Simulation summary

- Si–O bond scission by HF in water for the SiH2(OSiH3)–OSiH3 cluster model of hydrogen silsesquioxane (HSQ), 1 M etchant, 3 more waters treated explicitly, associative channel: DLPNO-CCSD(T)/CBS//B3LYP-D4 plus ωB97M-V/SMD solvation (remark: this method missed its lab check) Gibbs free energy of association of the separated reactants into the reactant complex at 25 °C 35.4 kJ mol⁻¹, ΔG_TS1 vs. isolated reactants (Si–F bond making plus 2 H transfers, T = 25 °C) 65.8 kJ mol⁻¹, free energy ΔG of the reaction intermediate referenced to infinitely separated reactants (adduct, 25 °C) 57.5 kJ mol⁻¹, relative Gibbs energy of TS2 at 25 °C (Si-O cleavage and 2 H transfers, separated reactants set to zero) 60.2 kJ mol⁻¹, G(product complex) − G(separated reactants) at 25 °C 27.0 kJ mol⁻¹
- cleavage of the Ge–Si bond by aqueous HF2⁻ in the Ge(SiH3)(OH)2-SiH3 cluster model of SiGe, 1 M etchant, 3 more waters treated explicitly, associative channel: r²SCAN-D4/SMD//B3LYP-D4 (remark: this method missed its lab check) Gibbs free energy of association of the separated reactants into the reactant complex at 25 °C 10.2 kJ mol⁻¹, ΔG of TS1 for Ge-F bond formation at 25 °C with respect to the separate reactants 47.0 kJ mol⁻¹, Gibbs energy change from the separated reactants to the first intermediate (adduct) at 25 °C 22.0 kJ mol⁻¹, G_rel(TS2) at 25 °C (Ge–Si bond rupture, isolated reactants = 0) 124.5 kJ mol⁻¹, Gibbs free energy change at 25 °C from the separated reactants to the second intermediate, with the bond broken and a new group bonded to the central atom 114.2 kJ mol⁻¹, TS3 free energy referenced to the free reactants (H transfer, 25 °C) 110.5 kJ mol⁻¹
- aqueous cleavage of the As-O bond of As(OH)2-OAs(OH)2 (a cluster model of the native oxide of a III-V compound of As) by H3PO4, reactants plus 3 explicit H2O, etchant conc. 1 M, direct non-adduct route: r²SCAN-D4/SMD//B3LYP-D4 (remark: this method missed its lab check) Gibbs free energy of association of the separated reactants into the reactant complex at 25 °C 19.7 kJ mol⁻¹, Gibbs energy of the transition state relative to the separated reactants (As-O forms and As-O breaks, 25 °C) 52.6 kJ/mol, G(product complex) − G(separated reactants) at 25 °C 7.9 kJ mol⁻¹
- H3PO4-induced splitting of GaCl2(H2O)-SbH2 (GaSb model cluster) at its Ga–Sb bond under aqueous conditions, reactants plus 3 explicit H2O, etchant conc. 1 M, direct non-adduct route: PBE0-D3(BJ)/SMD//B3LYP-D4 (remark: this method missed its lab check; includes the metal's uptake of water; the metal may hold too few waters) Gibbs free energy of association of the separated reactants into the reactant complex at 25 °C -0.3 kJ mol⁻¹, Gibbs free energy of the transition state (Ga–O formation, Ga–Sb cleavage, 2 H transfers) relative to the separated reactants at 25 °C 98.8 kJ mol⁻¹, G(product complex) − G(separated reactants) at 25 °C 6.3 kJ mol⁻¹
- etch reaction of SiH2(SiH3)-SiH3 with HF + HCl (silicon cluster model, Si-Si bond breaking, aqueous), with 3 extra waters treated explicitly, 1 mol L⁻¹ preassembled etchant, direct pathway involving no adduct: LC-ωPBE-D3(BJ)/SMD//B3LYP-D4 (remark: this method missed its lab check; a structure keeps a stray imaginary mode) Gibbs free energy of association of the separated reactants into the reactant complex at 25 °C 29.0 kJ mol⁻¹
- aqueous oxidation of the Si-H bond of Si(OH)-H on an edge of a ten-atom cage cut from silicon and capped with H, as on a (100) face (a cluster model of silicon) by peracetic acid, with 3 extra water molecules treated explicitly, 1 mol L⁻¹ etchant, oxidation via a multistep mechanism: ωB97M-V/C-PCM//B3LYP-D4 (remark: this method missed its lab check) Gibbs free energy of association of the separated reactants into the reactant complex at 25 °C 22.0 kJ mol⁻¹, ΔG_TS1 vs. isolated reactants (Si–O bond making plus 3 H transfers, T = 25 °C) 85.2 kJ mol⁻¹, free energy ΔG of the reaction intermediate referenced to infinitely separated reactants (adduct, 25 °C) 37.9 kJ mol⁻¹, Gibbs energy of the second transition state relative to the separated reactants (H-O forms, Si-H breaks, O-O breaks and 3 H transfers, 25 °C) 109.6 kJ/mol, G(product complex) − G(separated reactants) at 25 °C -413.6 kJ mol⁻¹
- the aqueous cleavage of the Si-O bond of SiF3-OSO2OH (a cluster model of SiO2 in sulfuric acid) by OH⁻, 3 further explicit waters, etchant at 1 mol/L, associative path: LC-ωPBE-D3(BJ)/SMD//B3LYP-D4 (remark: this method missed its lab check) Gibbs free energy of association of the separated reactants into the reactant complex at 25 °C -129.6 kJ mol⁻¹, Gibbs energy change from the separated reactants to the first intermediate (adduct) at 25 °C -167.0 kJ mol⁻¹, G_rel of the 2nd TS (H transfer, 25 °C, reference: reactants at infinite separation) -154.8 kJ mol⁻¹, G_rel of intermediate 2 (adduct, 25 °C, reference: reactants at infinite separation) -179.1 kJ mol⁻¹, G_rel of the 3rd TS (Si-O bond-breaking step, T = 25 °C, zero at isolated reactants) -154.1 kJ mol⁻¹, G(product complex) − G(separated reactants) at 25 °C -181.3 kJ mol⁻¹
- Si-O bond scission in Si(CH3)(OH)2-OSiH3 (low-k SiCOH cluster model) by aqueous F⁻ in the presence of NH4⁺, associative route in 1 M pre-associated etchant with 3 extra explicit solvent waters: LC-ωPBE-D3(BJ)/SMD//B3LYP-D4 (remark: this method missed its lab check) Gibbs free energy of association of the separated reactants into the reactant complex at 25 °C 14.8 kJ mol⁻¹, ΔG of TS1 for Si-F bond formation at 25 °C with respect to the separate reactants 56.8 kJ mol⁻¹, free energy ΔG of the reaction intermediate referenced to infinitely separated reactants (adduct, 25 °C) 43.5 kJ mol⁻¹, G_rel(TS2) at 25 °C (Si–O bond rupture, isolated reactants = 0) 71.6 kJ mol⁻¹, G(product complex) − G(separated reactants) at 25 °C 34.1 kJ mol⁻¹
- the aqueous cleavage of the Ge-O bond of Ge(OH)3-OSiH3 (a cluster model of SiGe's oxide) by two HF, 3 further explicit waters, etchant at 1 mol/L, its parts already together, associative path: r²SCAN-D4/SMD//B3LYP-D4 (remark: this method missed its lab check) Gibbs free energy of association of the separated reactants into the reactant complex at 25 °C 21.3 kJ mol⁻¹, activation free energy ΔG‡ from the isolated reactants to TS1 at 25 °C (H transfer with formation of the Ge-F bond) 28.7 kJ mol⁻¹, Gibbs energy change from the separated reactants to the first intermediate (adduct) at 25 °C 7.8 kJ mol⁻¹, Gibbs free energy of TS2 (2 H transfers) relative to the separated reactants at 25 °C 9.1 kJ mol⁻¹, G_rel of intermediate 2 (adduct, 25 °C, reference: reactants at infinite separation) -2.2 kJ mol⁻¹, ΔG(TS3) vs. separated reactants (Ge–F formation, H transfer, 25 °C) 32.9 kJ mol⁻¹
- wet-chemical scission of the organosilicate low-k model compound Si(CH3)3–OSiH3 at its Si–O bond by HF combined with HCl in aqueous medium, with 3 extra waters treated explicitly, 1 mol L⁻¹ preassembled etchant, direct pathway involving no adduct: r²SCAN-D4/SMD//B3LYP-D4 (remark: this method missed its lab check) Gibbs free energy of association of the separated reactants into the reactant complex at 25 °C 26.2 kJ mol⁻¹, Gibbs free energy of the transition state (Si–F formation, Si–O cleavage, 3 H transfers) relative to the separated reactants at 25 °C 86.6 kJ mol⁻¹, G(product complex) − G(separated reactants) at 25 °C 15.6 kJ mol⁻¹
- aqueous cleavage of the Si-N bond of Si(OPO(OH)2)(OH)2-NHSiH3 (a cluster model of nitride in phosphoric acid) by H3PO4, 1 M etchant, 3 more waters treated explicitly, associative channel: ωB97M-V/C-PCM//B3LYP-D4 (remark: this method missed its lab check) Gibbs free energy of association of the separated reactants into the reactant complex at 25 °C -0.7 kJ mol⁻¹, ΔG_TS1 vs. isolated reactants (Si–O bond making plus 2 H transfers, T = 25 °C) 4.8 kJ mol⁻¹, free energy ΔG of the reaction intermediate referenced to infinitely separated reactants (adduct, 25 °C) -35.5 kJ mol⁻¹, G_rel(TS2) at 25 °C (Si–N bond rupture, isolated reactants = 0) 13.7 kJ mol⁻¹, G(product complex) − G(separated reactants) at 25 °C -73.0 kJ mol⁻¹
- the aqueous cleavage of the Si-O bond of SiF2-O in the ring SiF2O(SiH2O)3 (a cluster model of SiO2) by acid hydrolysis with H3O⁺, 3 further explicit waters, etchant at 1 mol/L, associative path: r²SCAN-D4/SMD//B3LYP-D4 (remark: this method missed its lab check; probably too high, as the hydronium must stay beside the bond) Gibbs free energy of association of the separated reactants into the reactant complex at 25 °C 37.7 kJ mol⁻¹, ΔG of TS1 for Si-O bond formation at 25 °C with respect to the separate reactants 76.1 kJ mol⁻¹, Gibbs energy change from the separated reactants to the first intermediate (adduct) at 25 °C 65.8 kJ mol⁻¹, G_rel of the 2nd TS (H transfer, 25 °C, reference: reactants at infinite separation) 71.4 kJ mol⁻¹, G_rel of intermediate 2 (adduct, 25 °C, reference: reactants at infinite separation) 63.4 kJ mol⁻¹, TS3 free energy referenced to the free reactants (H transfer, 25 °C) 71.6 kJ mol⁻¹
- oxidation by aqueous H2O2 of the Si–Si bond in silicon modeled as a Si(OH)3–SiH3 cluster, 1 further explicit water, etchant at 1 mol/L, multistep oxidation: ωB97M-V/C-PCM//B3LYP-D4 (remark: this method missed its lab check) Gibbs free energy of association of the separated reactants into the reactant complex at 25 °C 22.0 kJ mol⁻¹, ΔG_TS1 vs. isolated reactants (Si–O bond making plus 2 H transfers, T = 25 °C) 111.7 kJ mol⁻¹, free energy ΔG of the reaction intermediate referenced to infinitely separated reactants (adduct, 25 °C) 56.7 kJ mol⁻¹, Gibbs free energy change from the separate reactants to transition state 2 (Si–O bond formation, Si–Si and O–O bond rupture, H transfer) at 25 °C 95.1 kJ mol⁻¹, G(product complex) − G(separated reactants) at 25 °C -533.9 kJ mol⁻¹
- Ge-H cleavage reaction between the HF2⁻ anion and SiGe in aqueous media (cluster model: Ge(SiH3)3-H), reactants plus 3 explicit H2O, etchant conc. 1 M, direct non-adduct route: LC-ωPBE-D3(BJ)/SMD//B3LYP-D4 (remark: this method missed its lab check) Gibbs free energy of association of the separated reactants into the reactant complex at 25 °C 30.1 kJ mol⁻¹, relative Gibbs free energy of the TS for Ge–F formation, Ge–H cleavage and H transfer at 25 °C (separated reactants = 0) 147.9 kJ mol⁻¹, G(product complex) − G(separated reactants) at 25 °C 35.6 kJ mol⁻¹
- aqueous cleavage of the Si-O bond of Si(OH)3-OAs(OH)2 (a cluster model of arsenic-doped oxide) by HF with H3O⁺, associative route in 1 M pre-associated etchant with 3 extra explicit solvent waters: LC-ωPBE-D3(BJ)/SMD//B3LYP-D4 (remark: this method missed its lab check) Gibbs free energy of association of the separated reactants into the reactant complex at 25 °C 16.7 kJ mol⁻¹, activation free energy ΔG‡ from the isolated reactants to TS1 at 25 °C (H transfer with formation of the Si-F bond) 53.9 kJ mol⁻¹, Gibbs energy change from the separated reactants to the first intermediate (adduct) at 25 °C 19.9 kJ mol⁻¹, Gibbs free energy of TS2 (2 H transfers) relative to the separated reactants at 25 °C 45.2 kJ mol⁻¹, G_rel of intermediate 2 (adduct, 25 °C, reference: reactants at infinite separation) 39.6 kJ mol⁻¹, Int3 adduct free energy vs. free reactants (25 °C) 28.0 kJ mol⁻¹
- aqueous cleavage of the Si-O bond of Si(CH3)3-OSi(OH)3 (a cluster model of a silylated oxide or low-k film) by NH2OH (by its O), reactants plus 3 explicit H2O, etchant conc. 1 M, direct non-adduct route: ωB97M-V/C-PCM//B3LYP-D4 (remark: this method missed its lab check) Gibbs free energy of association of the separated reactants into the reactant complex at 25 °C 19.0 kJ mol⁻¹, Gibbs energy of the transition state relative to the separated reactants (Si-O forms and Si-O breaks, 25 °C) 145.4 kJ/mol, G(product complex) − G(separated reactants) at 25 °C 50.4 kJ mol⁻¹
- the aqueous oxidation of the Si-Ge bond of Si(OSiH3)3-GeH3 (a cluster model of SiGe under its native oxide) by H2O2, 3 further explicit waters, etchant at 1 mol/L, multistep oxidation: ωB97M-V/C-PCM//B3LYP-D4 (remark: this method missed its lab check) Gibbs free energy of association of the separated reactants into the reactant complex at 25 °C 39.3 kJ mol⁻¹, free energy ΔG of the reaction intermediate referenced to infinitely separated reactants (adduct, 25 °C) 100.0 kJ mol⁻¹, Gibbs energy of the second transition state relative to the separated reactants (Ge-O forms, Si-Ge breaks, O-O breaks and 2 H transfers, 25 °C) 115.7 kJ/mol, G(product complex) − G(separated reactants) at 25 °C -440.8 kJ mol⁻¹
- aqueous cleavage of the Sn-O bond of Sn(OH)3-OZn(OH)(H2O)2 (a cluster model of an oxide of In, Ga, Zn or Sn, such as IGZO or ITO) by HF, pathway with the entering group first bound to the metal, at 1 M etchant with 3 more explicit waters: r²SCAN-D4/SMD//B3LYP-D4 (remark: this method missed its lab check; includes the metal's uptake of water; the metal may hold too few waters; forms with a further bridge, which can be much lower, were left out) Gibbs free energy of association of the separated reactants into the reactant complex at 25 °C -119.6 kJ mol⁻¹, ΔG of TS1 for Sn-F bond formation at 25 °C with respect to the separate reactants -74.6 kJ mol⁻¹, free-energy difference at 25 °C (first intermediate, with the bond intact and a non-water entering group attached to the metal, minus separated reactants) -142.0 kJ mol⁻¹, Gibbs free energy of TS2 (2 H transfers) relative to the separated reactants at 25 °C -89.6 kJ mol⁻¹, Gibbs free energy change at 25 °C from the separated reactants to the second intermediate, with the bond intact and a new non-water ligand on the metal center -89.5 kJ mol⁻¹, G_rel of the 3rd TS (Sn-O bond-breaking step, T = 25 °C, zero at isolated reactants) -79.2 kJ mol⁻¹
- the aqueous cleavage of the Si-B bond of Si(OH)3-BH3⁻ (a cluster model of boron-doped silicon) by water, 3 further explicit waters, in pure water, direct path with no adduct: PBE0-D3(BJ)/SMD//B3LYP-D4 (remark: this method missed its lab check) Gibbs free energy of association of the separated reactants into the reactant complex at 25 °C 9.5 kJ mol⁻¹, Gibbs energy of the first transition state relative to the separated reactants (2 H transfers, 25 °C) 124.5 kJ/mol, Gibbs free energy of the first intermediate (bond intact) relative to the separated reactants at 25 °C 60.9 kJ mol⁻¹, Gibbs free energy of TS2 (2 H transfers) relative to the separated reactants at 25 °C 59.6 kJ mol⁻¹, Gibbs energy of the second intermediate relative to the separated reactants (with the bond whole, 25 °C) 31.3 kJ/mol, Gibbs energy of the third transition state relative to the separated reactants (Si-O forms, Si-B breaks and 3 H transfers, 25 °C) 69.3 kJ/mol
- aqueous-phase HF attack cleaving the B–O linkage of a B(OH)F-OSi(OH)3 cluster representing borosilicate glass, 1 M etchant, 3 more waters treated explicitly, associative channel: r²SCAN-D4/SMD//B3LYP-D4 (remark: this method missed its lab check) Gibbs free energy of association of the separated reactants into the reactant complex at 25 °C 10.5 kJ mol⁻¹, activation free energy ΔG‡ from the isolated reactants to TS1 at 25 °C (H transfer with formation of the B-F bond) 26.9 kJ mol⁻¹, Gibbs energy change from the separated reactants to the first intermediate (adduct) at 25 °C -16.0 kJ mol⁻¹, G_rel of intermediate 2 (adduct, 25 °C, reference: reactants at infinite separation) 3.4 kJ mol⁻¹, G_rel of the 3rd TS (B-O bond-breaking step, T = 25 °C, zero at isolated reactants) 24.0 kJ mol⁻¹, G(product complex) − G(separated reactants) at 25 °C -5.0 kJ mol⁻¹
- cleavage of the Si–N bond of the silicon nitride cluster model Si(NH2)3-N(SiH3)2 by H2SO4 in aqueous solution, associative route in 1 M pre-associated etchant with 3 extra explicit solvent waters: ωB97M-V/SMD//B3LYP-D4 (remark: this method missed its lab check) Gibbs free energy of association of the separated reactants into the reactant complex at 25 °C -27.6 kJ mol⁻¹, ΔG of TS1 for Si-O bond formation at 25 °C with respect to the separate reactants -16.2 kJ mol⁻¹, Gibbs energy change from the separated reactants to the first intermediate (adduct) at 25 °C -40.5 kJ mol⁻¹, G_rel of intermediate 2 (adduct, 25 °C, reference: reactants at infinite separation) -91.6 kJ mol⁻¹, TS3 free energy referenced to the free reactants (H transfer, 25 °C) -85.7 kJ mol⁻¹, Int3 adduct free energy vs. free reactants (25 °C) -87.2 kJ mol⁻¹
- Si-O scission by HF with H3PO4 (aqueous, SiO2 modeled as the cluster Si(OH)F2-OSiH3), associative route in 1 M pre-associated etchant with 3 extra explicit solvent waters: LC-ωPBE-D3(BJ)/SMD//B3LYP-D4 (remark: this method missed its lab check) Gibbs free energy of association of the separated reactants into the reactant complex at 25 °C 14.1 kJ mol⁻¹, activation free energy ΔG‡ from the isolated reactants to TS1 at 25 °C (H transfer with formation of the Si-F bond) 38.1 kJ mol⁻¹, Gibbs energy change from the separated reactants to the first intermediate (adduct) at 25 °C 17.2 kJ mol⁻¹, G_rel of intermediate 2 (adduct, 25 °C, reference: reactants at infinite separation) 45.8 kJ mol⁻¹, G(product complex) − G(separated reactants) at 25 °C 26.2 kJ mol⁻¹
- the aqueous cleavage of the Si-C bond of Si(OH)3-CH2NH2 (a cluster model of a low-k film, as made or after a plasma) by OH⁻, 3 further explicit waters, etchant at 1 mol/L, associative path: PBE0-D3(BJ)/SMD//B3LYP-D4 (remark: this method missed its lab check) Gibbs free energy of association of the separated reactants into the reactant complex at 25 °C -15.5 kJ mol⁻¹, ΔG of TS1 for Si-O bond formation at 25 °C with respect to the separate reactants 70.4 kJ mol⁻¹, free energy ΔG of the reaction intermediate referenced to infinitely separated reactants (adduct, 25 °C) 43.7 kJ mol⁻¹, Gibbs free energy change ΔG on going from the separated reactants to the second TS (Si–C scission and hydrogen transfer) at 25 °C 93.5 kJ mol⁻¹, G(product complex) − G(separated reactants) at 25 °C -122.3 kJ mol⁻¹
- the aqueous cleavage of the Si-F bond of Si(OSiH3)3-F (a cluster model of fluorinated SiO2) by water (helped by H3PO4), 3 further explicit waters, etchant at 1 mol/L, associative path: r²SCAN-D4/SMD//B3LYP-D4 (remark: this method missed its lab check) Gibbs free energy of association of the separated reactants into the reactant complex at 25 °C 30.8 kJ mol⁻¹, ΔG of TS1 for Si-O bond formation at 25 °C with respect to the separate reactants 53.8 kJ mol⁻¹, Gibbs energy change from the separated reactants to the first intermediate (adduct) at 25 °C 46.9 kJ mol⁻¹, Gibbs energy of the third activated complex (breaking of the Si-F bond and transfer of H) minus that of the separated reactants at 25 °C 62.8 kJ mol⁻¹, G(product complex) − G(separated reactants) at 25 °C 32.7 kJ mol⁻¹